Computed values

Calculations on Ag on W's site in amorphous W2N (mean over sites) with r²SCAN (remark: not checked against measurements; a learned potential made the glass; only 2 sites gave a value; sites were chosen for an easy hop of the host's atom) yield an attractive interaction energy with a neighbouring W vacancy (negative if repulsive) of 0.26 eV.
With r²SCAN, we obtain for substitutional Ti on the W site in amorphous W4N (mean over sites) (remark: not checked against measurements; a learned potential made the glass; only 2 sites gave a value; sites were chosen for an easy hop of the host's atom) an attractive interaction energy with a neighbouring W vacancy (negative if repulsive) of 0.11 eV.
Calculations on Sb on W's site in amorphous W2C (mean over sites) with PBEsol on r2SCAN geometries (remark: not checked against measurements; a learned potential made the glass; some hops differ from the host atom's; only 2 sites gave a value; sites were chosen for an easy hop of the host's atom) yield an attractive interaction energy with a neighbouring W vacancy (negative if repulsive) of 0.10 eV.